Computed values

Calculations on tetragonal TaRhNi2 (P4/mmm) with DFT-r2SCAN yield a unit-cell edge length a of 3.694 angstrom, a unit cell dimension c of 3.771 angstrom, a calculated density of 12.95 g/cm^3 and a mean NN distance of 2.612 angstrom.

With DFT-r2SCAN, we obtain for orthorhombic BaCaTi2O6 (Amm2) a unit-cell edge length a of 7.818 angstrom, a lattice constant b of 5.578 angstrom, a unit cell dimension c of 5.617 angstrom, a calculated density of 5.004 g/cm^3 and a mean NN distance of 2.039 angstrom.

Experiment gives unstrained ZnTe (zincblende, F-43m) a density of 5.7 g/cm³. With DFT-r2SCAN, we obtain for hexagonal zinc telluride (P63mc) (+1% isotropic strain within the (0001) plane) a unit-cell edge length a of 4.358 angstrom, a unit cell dimension c of 14.09 angstrom, a calculated density of 5.533 g/cm^3, a mean NN distance of 2.651 angstrom, a shortest Te nearest-neighbour distance of 2.644 angstrom and a maximum first-shell Te–neighbour separation r_max of 2.663 angstrom.

Calculations on Ba2IrAl (R3m) with DFT-PBEsol yield a unit-cell edge length a of 4.343 angstrom, a unit cell dimension c of 25.83 angstrom, a calculated density of 5.831 g/cm^3 and a mean NN distance of 2.917 angstrom.